DFT results

According to PBEsol, Al3GaN3P [Pm, monoclinic] has a formation energy per atom of -0.88 eV atom⁻¹.
According to PBEsol, PdBi2MnO6 [R3, rhombohedral] (remark: not the ground state; doubtful: the moment doesn't fit the electron count, so bands are partly filled on this k-mesh) has a maximum site-projected spin moment of 2.192 Bohr magnetons.
At the TM level, a K2MnI5(100) slab [I4mm, tetragonal] (4.2 Å thick layer) shows a theoretical band gap of 0.53 eV.
According to rev-vdW-DF2, V_Au× (10-fold site) in Au4In2Sb [P2_1/m, monoclinic] (supercell size: 28 atoms, reference: pure elements) (remark: doubtful: it includes the strain energy of another functional's geometry) has a defect formation energy of 0.51 eV.